Crystal  Theory  Result
CHCHO* on Ru(10-15)  rev-vdW-DF2  net QTAIM charge on the adsorbate -0.78 e; ΔΦ upon adsorption (1 adsorbate per 1.35 nm²) -0.19 eV; highest unscaled harmonic adsorbate frequency ω_max 3007 cm-1
Ta(CH3NCH2)(N(CH3)2) adsorbed on N-terminated ε-TaN(10-11)  rev-vdW-DF2  net QTAIM charge on the adsorbate -0.40 e; ΔΦ upon adsorption (1 adsorbate per 1.12 nm²) -0.96 eV; highest unscaled harmonic adsorbate frequency ω_max 3016 cm-1